Simulation summary

With DD-PBE0 on HSE06 geometries, we obtain for N on O's site next to Zn on Al's site in alpha-Al2O3 (R-3c) (charge 0, spin 1, about C1 symmetry, nucleus: Al with 5 O at 1.84 to 1.96 Å and 1 N at 1.94 Å, 1.94 Å from the atom with the most spin) (remark: the isotropic part lacks core polarization) a ²⁷Al isotropic hyperfine coupling constant of -13.6 MHz and a b(²⁷Al) = (A∥ − A_iso)/2 of 2.40 MHz.

With HSE06, we obtain for La_Hf in ferroelectric orthorhombic HfO2 (net spin 1 μB at charge 0 and 0 μB at charge -1) (remark: the same atoms are lower as another defect) a (-/0) thermodynamic transition level above the valence band edge of 0.76 eV and a (-/0) thermodynamic transition level below the conduction band edge of 5.33 eV.